Computed values

wurtzite AlN (P6₃mc, #186), calcium dopant on an aluminum site / r2SCAN with HSE06 band edges + a polaron self-interaction correction (remark: the host's gap may be too narrow; this method missed its lab check) / transition level above valence band (0/-1): 1.43 eV / transition level below conduction band (0/-1): 4.17 eV
In₄AsP₃ (P-43m, #215), boron dopant on a phosphorus site, ordered alloy / DD-RSH-CAM / transition level above valence band (-1/-2): 0.60 eV / transition level below conduction band (-1/-2): 0.58 eV
C on S's site beside a vacancy of S across the layer in free-standing monolayer 2H-MoS₂ / r2SCAN+rVV10 (remark: such values missed their lab check) / transition level above valence band (+1/0): -0.24 eV / transition level below conduction band (+1/0): 2.00 eV / transition level relative to the vacuum level (+1/0): -6.40 eV / transition level above valence band (0/-1): 1.55 eV / transition level below conduction band (0/-1): 0.22 eV / transition level relative to the vacuum level (0/-1): -4.61 eV
cubic AlAs, carbon dopant on an aluminum site / DD-RSH-CAM (remark: this method missed its lab check) / transition level above valence band (+1/0): 1.37 eV / transition level below conduction band (+1/0): 0.86 eV / transition level above valence band (0/-1): 1.79 eV / transition level below conduction band (0/-1): 0.44 eV
monoclinic HfO2 (P21/c), Tc on Hf's site, in its lowest form at each charge / HSE06 hybrid DFT (remark: not checked against measurements) / transition level above valence band (0/-1): 3.89 eV / pressure coefficient of the transition level's height above the valence band (0/-1): 15 meV/GPa / pressure coefficient of the transition level's depth below the conduction band (0/-1): -15 meV/GPa
GeSi₃ (P-4m2, #115), gold dopant on a silicon site, ordered alloy, Wyckoff position 2g with 2 Si and 2 Ge neighbors at an average distance of 2.38 Å / G0W0 from r2SCAN + r2SCAN relaxation energies (remark: spin-orbit coupling matters here, and is left out; less sure for a partly filled d or f shell; not converged with the cell's size; not checked against measurements) / transition level above valence band (0/-1): 0.69 eV
S-site CH substitutional in a freestanding trigonal-prismatic (2H) WS₂ monolayer / rev-vdW-DF2 (remark: a carrier spreads over the cell; such values missed their lab check) / transition level above valence band (0/-1): 0.49 eV / transition level below conduction band (0/-1): 1.38 eV / transition level relative to the vacuum level (0/-1): -5.44 eV
diamond cubic Si, vacancy–indium complex (V(Si)–In(Si)), most stable configuration of each charge state / r2SCAN meta-GGA / transition level above valence band (+1/0): 0.23 eV / pressure coefficient of the transition level's height above the valence band (+1/0): -3 meV/GPa / pressure coefficient of the transition level's depth below the conduction band (+1/0): -15 meV/GPa
YAG (Y₃Al₅O₁₂) (Ia-3d, #230), boron dopant on an aluminum site, substitutional on Wyckoff letter d (multiplicity 24), surrounded by 4 oxygen atoms averaging 1.77 Å away / HSE06 hybrid DFT (remark: a charge may not be stable; the carriers may be the host's own; the host's gap may be too narrow) / transition level above valence band (+2/+1): 0.81 eV / transition level below conduction band (+2/+1): 5.49 eV
GaAl₇N₈ (Cm, #8), molybdenum dopant on an aluminum site, alloy with ordered site occupancy, 4b crystallographic site with 4 adjacent nitrogen atoms, 1.89 Å away on average / r2SCAN with HSE06 band edges (remark: less sure for a partly filled d or f shell; the host's gap may be too narrow) / transition level above valence band (+2/+1): 1.76 eV / transition level below conduction band (+2/+1): 3.46 eV / transition level above valence band (+1/0): 3.87 eV / transition level below conduction band (+1/0): 1.35 eV / transition level above valence band (0/-1): 4.48 eV / transition level below conduction band (0/-1): 0.75 eV
diamond-cubic Ge (Fd-3m), Mo on Ge's site / HSE06 hybrid DFT (remark: an unsure finite-size correction; spin-orbit coupling matters here, and is left out; less sure for a partly filled d or f shell; a charge may not be stable; this method missed its lab check) / transition level above valence band (0/-1): 0.70 eV / transition level below conduction band (0/-1): 0.06 eV
cubic SrTiO3 (Pm-3m), Zn on Ti's site / HSE06 hybrid DFT (remark: a charge may not be stable; the host's gap is unsure) / transition level above valence band (+2/+1): 0.24 eV / transition level below conduction band (+2/+1): 3.09 eV